Calculated properties

r2SCAN+rVV10 run on 2H-zinc sulfide, (213̄0) surface plane finished: surface energy = 0.65 J/m^2
r2SCAN+rVV10 run on In₅Te (P3̄m1, no. 164), (101̄0) surface plane (remark: perhaps lowered by a distortion) finished: surface energy = 0.48 J/m^2
r2SCAN+rVV10 run on KLi₂SbTe₄ (I4̄2m, no. 121), (213) surface plane (remark: may be polar) finished: surface energy = 0.36 J/m^2
r2SCAN run on calcium oxide (I4/m, no. 87), (310) surface plane finished: surface energy = 0.61 J/m^2 [experimental value: CaO (Fm-3m): mean surface energy 1.31 J/m² (296 K, total surface energy, heat of solution)]
r2SCAN run on Ti2VB8 (C2/m), (001) surface finished: surface energy = 2.16 J/m^2
r2SCAN run on TaPtSi (Pnma), (012) surface finished: surface energy = 2.08 J/m^2
r2SCAN+rVV10 run on Cs₂InGaF₆ (R3, no. 146), (31̄2̄1) surface plane finished: surface energy = 0.38 J/m^2
r2SCAN run on Cs₂₄Sn₇Sb₂Te₂₃ (P1, no. 1), (1̄11) surface plane finished: surface energy = 0.18 J/m^2
r2SCAN run on Nb₂CoOsSn₂ (I4̄2d, no. 122), (103) surface plane finished: surface energy = 2.05 J/m^2
r2SCAN+U+rVV10 run on PbBiMn₂AlO₈ (Cm, no. 8), (311̄) surface plane (remark: may be polar) finished: surface energy = 1.02 J/m^2
r2SCAN+rVV10 run on CuInI₂ (I4̄2d, no. 122), (100) surface plane (remark: perhaps lowered by a distortion) finished: surface energy = 0.22 J/m^2
r2SCAN+rVV10 run on copper aluminum disulfide (P4̄m2, no. 115), (001) surface plane (remark: may be polar) finished: surface energy = 1.71 J/m^2